r2SCAN meta-GGA gives an O atom (bonded to 3 In and 1 Ga; 2.88 Å from the defect) at an O vacancy holding one H (charge -1; as H on metal; the missing O was bonded to 3 In and 1 Zn; nearest metals In at 1.7 Å, In at 2.0 Å, In at 2.3 Å, In at 3.5 Å and In at 3.9 Å) in amorphous oxide with a metal composition of In:Ga:Zn = 10:1:1 (remark: not checked against measurements; a learned potential made the glass; it may ionize in a larger cell; metals trap two of the electrons, and in HSE06 such forms are almost never as stable as charge +1; without the cell's charged background, about 0.2 eV higher per unit of positive charge; with the core hole its sign may differ) a ΔEB(O 1s, initial state) with respect to the pristine-film O average of 0.24 eV and an initial-state O 1s core-level binding energy shift relative to the same atom in the defect-free structure of 0.07 eV.
r2SCAN meta-GGA gives an O atom (bonded to 1 In, 1 Ga and 1 Zn; 2.80 Å from the defect) at an O vacancy holding one H (charge -1; as H on metal; the missing O was bonded to 1 In and 3 Zn; nearest metals Ga at 1.5 Å, In at 1.8 Å, Zn at 2.5 Å, Zn at 2.6 Å and Zn at 3.3 Å) in amorphous oxide with a metal composition of In:Ga:Zn = 1:1:4 (remark: not checked against measurements; a learned potential made the glass; metals trap two of the electrons, and in HSE06 such forms are almost never as stable as charge +1; without the cell's charged background, about 0.2 eV higher per unit of positive charge; with the core hole its sign may differ) a ΔEB(O 1s, initial state) with respect to the pristine-film O average of -0.25 eV and an initial-state O 1s core-level binding energy shift relative to the same atom in the defect-free structure of -0.21 eV.
r2SCAN meta-GGA gives an O atom (of a hydroxyl; neighbours Zn at 1.94 Å (which has 4 O), Zn at 2.08 Å (4 O), Zn at 2.12 Å (4 O); H at 0.967 Å; 0.97 Å from the defect) at interstitial H (charge +1; as a hydroxyl; nearest metals Zn at 2.4 Å, Zn at 2.6 Å, Zn at 2.6 Å, Zn at 2.6 Å and Zn at 2.7 Å) in amorphous Ga-Zn mixed oxide with a molar Ga-to-Zn ratio of 1:5 (remark: not checked against measurements; a learned potential made the glass; without the cell's charged background, about 0.2 eV higher per unit of positive charge; with the core hole its sign may differ) a ΔEB(O 1s, initial state) with respect to the pristine-film O average of 1.19 eV and an initial-state O 1s core-level binding energy shift relative to the same atom in the defect-free structure of 1.38 eV.
r2SCAN meta-GGA gives an O atom (bonded to 3 In and 1 Ga; to 4 In and 1 Ga without the defect; 2.62 Å from the defect) at an O vacancy holding one H (charge +1; as H on metal; the missing O was bonded to 4 In; nearest metals In at 2.2 Å, In at 2.3 Å, In at 2.4 Å, In at 2.5 Å and In at 3.7 Å) in amorphous In-Ga mixed oxide with a molar In-to-Ga ratio of 1:1 (remark: not checked against measurements; a learned potential made the glass; without the cell's charged background, about 0.2 eV higher per unit of positive charge; with the core hole its sign may differ) a ΔEB(O 1s, initial state) with respect to the pristine-film O average of -0.31 eV and an initial-state O 1s core-level binding energy shift relative to the same atom in the defect-free structure of 0.02 eV.
r2SCAN meta-GGA gives an O atom (bonded to 4 Zn; 3.14 Å from the defect) at interstitial H (charge -1; as H on metal; nearest metals Zn at 1.6 Å, Zn at 1.8 Å, In at 2.2 Å, Zn at 2.6 Å and Zn at 3.4 Å) in amorphous In-Zn oxide (In:Zn = 1:3) (remark: not checked against measurements; a learned potential made the glass; usually not the lowest form at this charge; includes a lasting rearrangement of the glass; without the cell's charged background, about 0.2 eV higher per unit of positive charge; with the core hole its sign may differ) a ΔEB(O 1s, initial state) with respect to the pristine-film O average of 0.26 eV and an initial-state O 1s core-level binding energy shift relative to the same atom in the defect-free structure of 0.28 eV.
r2SCAN meta-GGA gives an O atom (bonded to 2 In and 2 Zn; 2.94 Å from the defect) at interstitial H (charge +1; as a hydroxyl; nearest metals Zn at 2.4 Å, In at 2.6 Å, In at 2.6 Å, Ga at 2.9 Å and Ga at 3.0 Å) in amorphous oxide with a metal composition of In:Ga:Zn = 1:2:1 (remark: not checked against measurements; a learned potential made the glass; without the cell's charged background, about 0.2 eV higher per unit of positive charge; with the core hole its sign may differ) a ΔEB(O 1s, initial state) with respect to the pristine-film O average of 0.25 eV and an initial-state O 1s core-level binding energy shift relative to the same atom in the defect-free structure of 0.22 eV.
r2SCAN meta-GGA gives an O atom (bonded to 2 In and 1 Ga; 3.59 Å from the defect) at interstitial H (charge +1; as a hydroxyl; nearest metals Ga at 2.3 Å, Ga at 2.3 Å, Zn at 2.4 Å, Zn at 2.5 Å and In at 2.6 Å) in amorphous oxide with a metal composition of In:Ga:Zn = 2:2:1 (remark: not checked against measurements; a learned potential made the glass; includes a lasting rearrangement of the glass; without the cell's charged background, about 0.2 eV higher per unit of positive charge; with the core hole its sign may differ) a ΔEB(O 1s, initial state) with respect to the pristine-film O average of -0.25 eV and an initial-state O 1s core-level binding energy shift relative to the same atom in the defect-free structure of -0.09 eV.
r2SCAN meta-GGA gives an O atom (bonded to 1 In, 1 Ga and 1 Zn; 3.23 Å from the defect) at interstitial H (charge +1; as a hydroxyl; nearest metals Ga at 2.4 Å, Zn at 2.5 Å, Ga at 3.1 Å, In at 3.2 Å and Zn at 3.7 Å) in amorphous oxide with a metal composition of In:Ga:Zn = 3:2:1 (remark: not checked against measurements; a learned potential made the glass; without the cell's charged background, about 0.2 eV higher per unit of positive charge; with the core hole its sign may differ) a ΔEB(O 1s, initial state) with respect to the pristine-film O average of -0.75 eV and an initial-state O 1s core-level binding energy shift relative to the same atom in the defect-free structure of 0.13 eV.
r2SCAN meta-GGA predicts that an O atom (bonded to 3 In and 1 Zn; 3.72 Å from the defect) at interstitial H (charge +1; as a hydroxyl; nearest metals In at 2.6 Å, In at 2.6 Å, In at 3.0 Å, Ga at 3.2 Å and In at 3.8 Å) in amorphous oxide with a metal composition of In:Ga:Zn = 3:1:1 (remark: not checked against measurements; a learned potential made the glass; without the cell's charged background, about 0.2 eV higher per unit of positive charge; with the core hole its sign may differ) has a ΔEB(O 1s, initial state) with respect to the pristine-film O average of -0.03 eV and an initial-state O 1s core-level binding energy shift relative to the same atom in the defect-free structure of 0.02 eV.
r2SCAN meta-GGA gives an O atom (bonded to 2 In and 2 Zn; 3.60 Å from the defect) at an O vacancy (charge 0; the missing O was bonded to 2 In and 2 Zn; nearest metals Zn at 1.7 Å, In at 1.8 Å, In at 2.1 Å, Zn at 2.9 Å and Zn at 3.5 Å) in amorphous In-Zn mixed oxide with a molar In-to-Zn ratio of 1:2 (remark: not checked against measurements; a learned potential made the glass; it may ionize in a larger cell; with the core hole its sign may differ) a ΔEB(O 1s, initial state) with respect to the pristine-film O average of 0.11 eV and an initial-state O 1s core-level binding energy shift relative to the same atom in the defect-free structure of -0.04 eV.
r2SCAN meta-GGA gives an O atom (of a hydroxyl; neighbours Ga at 1.98 Å (which has 5 O), In at 2.14 Å (6 O); H at 0.988 Å; 0.99 Å from the defect) at interstitial H (charge -1; as a hydroxyl; nearest metals Ga at 2.5 Å, In at 2.6 Å, Zn at 2.8 Å, Zn at 2.9 Å and In at 3.1 Å) in amorphous InGaZnO4 (remark: not checked against measurements; a learned potential made the glass; it may ionize in a larger cell; metals trap two of the electrons, and in HSE06 such forms are almost never as stable as charge +1; without the cell's charged background, about 0.2 eV higher per unit of positive charge; with the core hole its sign may differ) a ΔEB(O 1s, initial state) with respect to the pristine-film O average of 0.26 eV and an initial-state O 1s core-level binding energy shift relative to the same atom in the defect-free structure of 0.08 eV.
r2SCAN meta-GGA gives an O atom (neighbours Ga at 1.85 Å (which has 4 O), In at 2.08 Å (5 O), In at 2.10 Å (6 O); 2.51 Å from the defect) at interstitial H (charge -1; as H on metal; nearest metals In at 1.8 Å, In at 2.1 Å, Zn at 2.6 Å, Ga at 3.1 Å and In at 3.2 Å) in amorphous oxide with a metal composition of In:Ga:Zn = 3:1:2 (remark: not checked against measurements; a learned potential made the glass; usually not the lowest form at this charge; without the cell's charged background, about 0.2 eV higher per unit of positive charge; with the core hole its sign may differ) a ΔEB(O 1s, initial state) with respect to the pristine-film O average of -0.45 eV and an initial-state O 1s core-level binding energy shift relative to the same atom in the defect-free structure of -0.41 eV.